A Ga atom (bonded to 4 O; 3.71 Å from the defect) at an O vacancy holding one H (charge +1; as H on metal; the missing O was bonded to 3 Ga; nearest metals Ga at 1.8 Å, Ga at 2.1 Å, Ga at 2.9 Å, Ga at 3.1 Å and Ga at 3.7 Å) in amorphous Ga-Zn oxide (Ga:Zn = 5:1) was studied in LAK on r²SCAN geometries (remark: such values missed their lab check; a learned potential made the glass; includes a lasting rearrangement of the glass), where its ⁷¹Ga quadrupolar coupling constant C_Q equals -9.0 MHz.
The reaction Ba* + F* + H(Me2amd)(g) → Ba(Me2amd)* + HF(g) (Me2amd = N,N'-dimethylacetamidinate) at a top Ba atom (originally bonded to 7 F) on BaF<sub>2</sub>(111) surface (1.48 nm² slab cell) was studied in rev-vdW-DF2//r²SCAN+rVV10 (remark: not checked against measurements), where its reaction energy of the ligand's uptake equals 1.36 eV.
The oxygen-tin pair (O<sub>i</sub>–Sn<sub>Hf</sub>) in monoclinic HfO<sub>2</sub> (charge -1, spin 1/2, about C1 symmetry, nucleus: O with 3 Hf at 2.04 to 2.14 Å, 2.5 Å from the atom with the most spin) was studied in HSE06 (remark: this charge is never the stable one), where its principal component of A(¹⁷O) with the smallest absolute value equals -2.52 MHz, its intermediate-magnitude principal value of the ¹⁷O hyperfine tensor equals -2.60 MHz, its principal component of A(¹⁷O) with the largest absolute value equals -21.3 MHz and its core contribution to the ¹⁷O Fermi contact term equals 4.97 MHz.
Within transition-state theory with Eckart tunneling on ωB97M-V//ωB97X-D3(BJ), the homogeneous gas reaction in which RuCl₂(CO)₂ oxidatively adds CH₄ to afford RuH(CH₃)Cl₂(CO)₂ (remark: this method missed its lab check on rates; a lower saddle may exist; may be far slower at low pressure) is found to have a common logarithm of the limiting high-pressure reaction probability per collision at 100 °C of -23.0, a common logarithm of the limiting high-pressure reaction probability per collision at 200 °C of -19.0, a common logarithm of the limiting high-pressure reaction probability per collision at 300 °C of -16.3 and a common logarithm of the limiting high-pressure reaction probability per collision at 400 °C of -14.4.
Within rev-vdW-DF2, Ru(PF3) adsorbed on Ru(0001) precovered with 5.9 CO per nm² (1.02 nm² cell) (remark: a bond is so stretched that an adsorbate may be little more than its pieces; a ligand is bound by another atom than usual) is found to have a net QTAIM charge on the adsorbate of 0.04 e and an adsorption-induced work function change of -0.14 eV.
Within PBEsol on HSE06 geometries, the hydrogen-gallium pair (H<sub>i</sub>–Ga<sub>Ti</sub>) in rutile O<sub>2</sub>Ti in P4<sub>2</sub>/mnm, No. 136 (charge -1, spin 1/2, about C1 symmetry, nucleus: O with 3 Ti at 1.89 to 2.04 Å, 2.04 Å from the atom with the most spin) is found to have a ¹⁷O isotropic hyperfine coupling constant of 3.45 MHz, a ¹⁷O dipolar hyperfine coupling T (A∥ = a<sub>iso</sub> + 2T) of -1.61 MHz, a ¹⁷O quadrupolar coupling constant C<sub>Q</sub> of 0.98 MHz and a Voronoi spin population of the atom of 0.010 electrons.
Within harmonic transition-state theory on rev-vdW-DF2, the reaction Ir(MeCp)(cod)* → Ir(MeCp)* + cod* on Ir(211) (cod: 1,5-cyclooctadiene) (remark: this method missed its lab check on barriers; an adsorbate's ring lies on the surface, and has nearly left its metal; DFT didn't follow the whole path; an earlier saddle may be higher) is found to have a log10 of the rate constant of the forward reaction in s⁻¹ at 200 °C of 5.6, a log10 of the rate constant of the forward reaction in s⁻¹ at 300 °C of 7.0 and a log10 of the rate constant of the forward reaction in s⁻¹ at 400 °C of 8.0.
Within HSE06 on r²SCAN geometries, an O atom (bonded to 1 In, 2 Ga and 1 Zn; 3.31 Å from the defect) at an O vacancy (charge 0; the missing O was bonded to 1 In, 1 Ga and 1 Zn; nearest metals Ga at 1.5 Å, In at 1.8 Å, Zn at 2.5 Å, Ga at 3.3 Å and Ga at 3.5 Å) in amorphous In-Ga-Zn-O (In:Ga:Zn = 1:4:1) (remark: such values missed their lab check; a learned potential made the glass) is found to have a ¹⁷O C_Q of 1.93 MHz.
The ligand transfer F* + GaCl3 → Cl* + GaFCl2, which hands Cl to a top Si atom (originally bonded to 3 O and 1 F) on α-cristobalite SiO<sub>2</sub>(101) with 4.9 F atoms per nm² (1.63 nm² slab cell) was studied in r²SCAN+rVV10, where its length of the newly formed Cl-Si bond in the product equals 2.01 Å.
gaseous IrMeCl2 (name: dichloro(methyl)iridium) was studied in G0W0@ωB97X-D3(BJ)//ωB97X-D3(BJ) (remark: not checked against measurements), where its vertical ionization energy from occupied level 7 (counted from the HOMO, degenerate levels as one) equals 12.1 eV, its vertical ionization energy from occupied level 8 (counted from the HOMO, degenerate levels as one) equals 12.4 eV, its vertical ionization energy from occupied level 9 (counted from the HOMO, degenerate levels as one) equals 12.4 eV, its vertical ionization energy from occupied level 10 (counted from the HOMO, degenerate levels as one) equals 12.8 eV, its vertical ionization energy from occupied level 11 (counted from the HOMO, degenerate levels as one) equals 13.0 eV and its vertical ionization energy from occupied level 12 (counted from the HOMO, degenerate levels as one) equals 13.6 eV.
Within PBEsol on HSE06 geometries, Al on Zr's site next to Y on Zr's site in monoclinic ZrO2 in P21/c (charge -1, spin 1/2, about C1 symmetry, nucleus: Zr with 7 O at 2.03 to 2.33 Å, 3.72 Å from the atom with the most spin) (remark: this charge is never the stable one; the isotropic part is numerically unsure by about 3 MHz; the isotropic part lacks core polarization) is found to have a ⁹¹Zr Fermi contact term A<sub>iso</sub> of 2.24 MHz.
Within HSE06 on r²SCAN+rVV10 geometries, antipolar orthorhombic (Pbca) Hf<sub>0.25</sub>Zr<sub>0.75</sub>O<sub>2</sub> doped with 6.25 cat.% Ti (zero external stress, random alloy modelled by one Zr<sub>23</sub>Hf<sub>7</sub>Ti<sub>2</sub>O<sub>64</sub> SQS) (remark: not checked against measurements) is found to have an energy difference from the polar Pca2_1 phase, E − E(Pca2_1) of -3.6 meV per formula unit.
An O atom (bonded to 1 In, 1 Ga and 2 Zn; 3.54 Å from the defect) at interstitial H (charge -1; as a hydroxyl; nearest metals Ga at 2.5 Å, Zn at 2.5 Å, In at 3.0 Å, In at 3.0 Å and Ga at 3.0 Å) in amorphous In-Ga-Zn-O (In:Ga:Zn = 1:3:6) was studied in r²SCAN (remark: such values missed their lab check; a learned potential made the glass; it may ionize in a larger cell; metals trap two of the electrons, and in HSE06 such forms are almost never as stable as charge +1; the sign means little, as η is near 1), where its ¹⁷O C_Q equals 4.53 MHz and its quadrupolar asymmetry parameter η<sub>Q</sub> equals 0.93.
Within PBEsol on r²SCAN geometries, an interstitial Co atom in sp²-bonded a-BN (net charge +2, Fermi energy at midgap, cell average over ground-state sites) (remark: not checked against measurements; the glass is a bond-switching model; the glass settled further in some cells) is found to have an incorporation energy with respect to bulk Co of 2.87 eV and a solution energy referenced to the isolated Co atom of -2.95 eV.
Within r²SCAN+rVV10, polar o-Hf<sub>0.5</sub>Zr<sub>0.5</sub>O<sub>2</sub> co-doped with cation-site Al (6.25%) and anion-site F (3.12%) (zero external stress, random alloy modelled by one Hf<sub>15</sub>Zr<sub>15</sub>Al<sub>2</sub>O<sub>62</sub>F<sub>2</sub> SQS) is found to have an effective coordination of O atoms of 3.3, a mean O bond length of 2.115 Å, an effective coordination of F atoms of 1.9 and a mean F bond length of 2.086 Å.
Within LAK on r²SCAN geometries, an O atom (neighbours Zn at 1.95 Å (which has 3 O), Zn at 1.99 Å (4 O), Ga at 2.06 Å (5 O), Zn at 2.11 Å (5 O); 2.63 Å from the defect) at an O vacancy (charge +2; the missing O was bonded to 4 Zn; nearest metals Zn at 2.2 Å, Zn at 2.6 Å, Zn at 2.8 Å, Ga at 3.1 Å and Zn at 3.3 Å) in amorphous oxide of Ga and Zn in the atomic ratio 1:2 (remark: such values missed their lab check; a learned potential made the glass; includes a lasting rearrangement of the glass; the sign means little, as η is near 1) is found to have a ¹⁷O C_Q of 2.36 MHz and a quadrupolar asymmetry parameter η<sub>Q</sub> of 0.88.
Within r²SCAN, Au on Mo's site in Mo3Si in Pm-3n (remark: not checked against measurements) is found to have an Au impurity formation energy, referenced to bulk Au and bulk Mo of 2.93 eV.
Al(N(CH3)2) adsorbed on Al/Rh-terminated RhAl(110) precovered with 11.9 Al per nm² (slab cell with a surface area of 1.01 nm²) was studied in rev-vdW-DF2, where its shortest bond from adsorbate Al to surface Al equals 2.67 Å, its d(N_ads–Al_surf), shortest equals 2.07 Å, its aluminum–nitrogen bond length in the adsorbate equals 2.02 Å and its carbon–nitrogen bond length in the adsorbate equals 1.48 Å.
Within rev-vdW-DF2//r²SCAN+rVV10, the reaction SiCl4 → SiCl3* + Cl* (dissociative adsorption) on bare Ge(100), with buckled dimers (p(2×2)) (1.28 nm² cell) (remark: r2SCAN+rVV10 missed its lab check on barriers) is found to have an energy barrier measured from the adsorbed state of 0.41 eV, an E<sub>TS</sub> − E(separated reactants) of 0.02 eV, an energy barrier of the reverse step of 1.34 eV and an effective energy barrier (largest climb from any state to any later state on the path) of 0.41 eV.
An O atom (bonded to 2 In and 2 Zn at 1.96 to 2.21 Å) in amorphous In-Ga-Zn oxide (In:Ga:Zn = 3:1:1) (defect-free, quenched sample 5) was studied in LAK on r²SCAN geometries (remark: such values missed their lab check; a learned potential made the glass), where its ¹⁷O C_Q equals 1.74 MHz.
A recoil event initiated on the indium sublattice of As<sub>2</sub>GaIn (CuAu-ordered ZB, knock-on atom with 4 As neighbours, 144-atom box at 0 K, near-[111] recoil (≈3° off), 2° off the nearest bond, undeflected path passing 0.1 Å from the As atom 2.6 Å ahead, single 10.9 eV recoil run) was studied in r²SCAN molecular dynamics, where its distance between the recoiling atom and its original site 7.85 fs into the recoil equals 0.33 Å, its distance between the recoiling atom and its original site 10.57 fs into the recoil equals 0.44 Å, its distance between the recoiling atom and its original site 16.37 fs into the recoil equals 0.66 Å, its distance between the recoiling atom and its original site 23.47 fs into the recoil equals 0.87 Å, its distance between the recoiling atom and its original site 34.03 fs into the recoil equals 1.02 Å and its distance between the recoiling atom and its original site 49.33 fs into the recoil equals 1.08 Å.
the gas-phase reaction Ir(Me-amd)3 + H2O → Ir(OH)(Me-amd)2 + HMe-amd (Me-amd: N,N'-dimethylacetamidinato) was studied in transition-state theory on PBE0-D3(BJ) (remark: not checked against measurements; the saddle lies below the separated products; the barrier from the reactants' complex may be much higher), where its lg(k′/s⁻¹) at 200 °C and 100 Pa coreactant partial pressure, pseudo-first-order equals -5.2, its lg(k′/s⁻¹) at 300 °C and 100 Pa coreactant partial pressure, pseudo-first-order equals -3.9 and its lg(k′/s⁻¹) at 400 °C and 100 Pa coreactant partial pressure, pseudo-first-order equals -3.1.
Within harmonic transition-state theory on optB88-vdW//rev-vdW-DF2, the reaction ScCp2Cl* → Sc(cyclo[CCHCHCHCH])CpCl* + H* on Al/Sc-terminated Al3Sc(111) (remark: the same calculation in rev-vdW-DF2 missed its lab check on barriers; an adsorbate's ring lies on the surface, and has nearly left its metal) is found to have a 300 °C reverse rate constant per site at unit coverages, log10(k/s⁻¹) of -0.2.
Within ωB97X-D3(BJ), the reactant complex of the gas-phase silylation Sc(N(CH3)2)3 + Si2H6 → Sc(N(CH3)2)2(SiH3) + SiH3N(CH3)2 (spin multiplicity 1) is found to have a silicon–nitrogen distance for the bond that the reaction forms of 3.23 Å and a Mayer bond order of the new Si–N bond made by the reaction of 0.04.
An ordered monolayer of the phosphonic acid C4H11O3P (R-PO(OH)2 → RPO3H* + H*, R = butyl, H* on a surface anion) on bare tetragonal SrTiO3(001), TiO2-ended (3.3 molecules per nm², 1 per cell) was studied in BEEF-vdW on rev-vdW-DF2 geometries (remark: this kind of calculation missed its lab check; such changes were mostly too negative), where its vacuum level shift ΔE<sub>vac</sub> on coating, excluding band bending equals -0.83 eV.
An O atom (bonded to 2 Hf at 2.05 to 2.17 Å and 2 W at 2.08 to 2.34 Å; 2.4 Å from the defect's centre; 1.8 Å into the monoclinic HfO2(010) from the electrode's outer plane) at interstitial H (1.3 Å outside the electrode's outer plane) in a stack of sandwich of m-phase HfO<sub>2</sub>(010) between tungsten (110) slabs (oxygen content raised by 5.6 atoms per nm²) was studied in LAK ΔSCF on r²SCAN geometries (remark: atoms' shifts narrowly missed their lab check; one small model of the interface; the shift's zero is unsure by a few tenths of an eV), where its O 1s core-level shift relative to the mean binding energy 3 to 5.5 Å from the metal in defect-free monoclinic HfO<sub>2</sub>(010) equals -0.04 eV.
NH<sub>2</sub>/H-terminated GaN(10-10) (NH<sub>2</sub> on every top Ga, H on every top N) (0.99 nm² slab cell) was studied in HSE06//r²SCAN+rVV10, where its E<sub>HOMO</sub> of the slab's top half (vs. vacuum level) equals -5.94 eV and its local LUMO energy in the slab's upper half (vacuum level as zero) equals -2.14 eV.
a Ge dangling bond (backed by three Ge) near the interface of GeO2 on Ge(001) (1.5 Å into the Ge from interface 2, total charge 0, reaction: Ge• + NH3 → Ge-NH2 + H) was studied in r²SCAN (remark: one path at one site in one model; the bonds that change differ from those named; the released atom ends up bonded, not free; only H's modes are counted, with one too many at the saddle; not checked against measurements), where its zero-point energy contribution to the forward reaction barrier for hydrogen (¹H) equals -0.168 eV, its ZPE correction to E<sub>a</sub>,fwd with D in place of H equals -0.119 eV, its zero-point energy correction to the reverse barrier for hydrogen equals -0.024 eV, its zero-point shift of the backward barrier, ²H equals -0.017 eV, its reaction ZPE change, products minus reactants, with ¹H equals -0.143 eV and its ZPE correction to the reaction energy (D) equals -0.101 eV.
Within PBEsol, Ti_4 on fully CH<sub>3</sub>-terminated Si(111) (one CH<sub>3</sub> on each top Si atom) (putative global minimum, unreacted with the surface) (remark: the same calculation in r2SCAN+rVV10 missed its lab check; a much lower form may have been missed; rests on an intact structure that is metastable against reacting with the surface; the flat form may be barely stable, or a saddle) is found to have an energy per metal atom referenced to the bulk phase of the metal of 2.87 eV and an E<sub>b</sub>/n relative to isolated gas-phase atoms (positive = bound) of 2.95 eV.
Mn on Zr's site in HfZrO4 in Cmmm (with the pure elements as reservoirs) was studied in HSE06 (remark: a hybrid suits this metal reservoir poorly; not checked against measurements), where its formation energy with the Fermi level at midgap equals 5.35 eV, its energetically most favorable charge state, Fermi level halfway between VBM and CBM equals -1 e, its energy of formation for net charge +3 with the electron chemical potential at the VBM equals 5.46 eV, its energy of formation for net charge +2 with the electron chemical potential at the VBM equals 5.54 eV, its energy of formation for net charge +1 with the electron chemical potential at the VBM equals 5.67 eV and its energy of formation for net charge 0 with the electron chemical potential at the VBM equals 6.16 eV.
Within r²SCAN, NiSi<sub>2</sub> in Fm-3m, No. 225 (fluorite structure, uniaxial tension along [100], all other stress components relaxed) (remark: not checked against measurements; approximate; only a few wavevectors were tested) is found to have a critical true stress σ<sub>c</sub> (elastic instability occurs first) of 26.7 GPa and a tensile engineering strain at first instability of 37.7 %.
Within DD-PBE0 on HSE06 geometries, the sulfur-oxygen pair (S<sub>As</sub>–O<sub>As</sub>) in zinc blende AsGa in F-43m, No. 216 (charge +1, spin 1/2, about Cs symmetry, nucleus: As with 4 Ga at 2.45 to 2.47 Å, 10.12 Å from the atom with the most spin) (remark: this charge is never the stable one) is found to have a Voronoi spin population of the atom of 0.005 electrons.